Simulation summary

crystal; space group; system; method; result
MgBeZnSe3; P3m1; +3.6% shear strain between [1-100] and [0001]; r2SCAN; "avg. NN distance r_NN 2.363 angstrom; shortest bond length from Mg to its first coordination sphere 2.496 angstrom; distance from magnesium to the furthest atom in its first coordination sphere 2.563 angstrom"
MgZr3Pt2PdAl2; Amm2; -; LDA; density of states N(E) averaged over approximately E_F ± 0.2 eV 0.531 states/eV per atom